[rev-vdW-DF2] MoCl5 on H/Mo(110) at an H precoverage of 5.3 atoms/nm², 1.12 nm² cell (remark: it may split as it lands): minimum Mo-Mo bond length between adsorbate and surface = 2.55 angstrom, shortest Cl–Mo bond length between adsorbate and surface = 2.50 angstrom, longest Mo–Cl bond in the adsorbed species = 2.82 angstrom